Li3SrInTe4 [P-43m] was studied in SevenNet-0+D3(BJ) (machine-learned potential), where its Voigt–Reuss–Hill shear modulus equals 8.43 GPa, its Young's modulus (Voigt–Reuss–Hill average) equals 22.79 GPa, its stiffness matrix element C11 equals 40.91 GPa, its stiffness matrix element C12 equals 18.09 GPa, its stiffness matrix element C44 equals 6.87 GPa and its Poisson's ratio (Voigt–Reuss–Hill average) equals 0.352.

Within r²SCAN+D3(BJ), orthorhombic ordered NbW₀.₅Mo₀.₅S₄ [Pmm2, no. 25] (-2% biaxial strain in the (010) plane) is found to have a mean atomic volume of 18.0 A^3/atom.

trigonal CdBe₂N₂ [P3̄m1, no. 164] (on the lattice of MgBe2N2) was studied in rSCAN, where its hole conductivity effective mass (directional harmonic mean) equals 0.553 m_e.

A 2D form of W₃S₄Se₂ (+3% uniaxial strain along a shortest lattice vector, other dimensions held) was studied in DFT (PBEsol), where its elastic strain energy equals 10.84 meV/atom and its σ2D (uniaxial, tensile positive) equals 3.884 N/m.

Within SevenNet-0 (machine-learned potential), monoclinic ordered Co₂Hf₀.₅Zr₀.₅Si₂ [C2/m, no. 12] (-3% uniaxial strain along [100]) is found to have an elastic strain energy of 6.107 meV/atom and a stress along the uniaxial loading direction (positive for tension) of -4.776 GPa.

cubic SrF2 [Fm-3m] was studied in DFT (LDA), where its wavenumber of the lowest-lying optical phonon at the Brillouin zone centre (negative if imaginary) equals 240.5 1/cm and its mean clamped-ion dielectric constant equals 2.327. In experiments on it, the electronic permittivity is 2.08 (square of refractive index, labelled sodium D line).

orthorhombic CoAgCu₂ [Pmm2, no. 25] (-0.8% uniaxial strain along [001]) was studied in EAM (force field), where its elastic strain energy equals 0.205 meV/atom and its stress along the uniaxial loading direction (positive for tension) equals -0.640 GPa.

Within MACE-MPA-0 (machine-learned potential), tetragonal GdB₅C [P4mm, no. 99] is found to have a wavenumber of the lowest-lying optical phonon at the Brillouin zone centre (negative if imaginary) of 14.15 1/cm.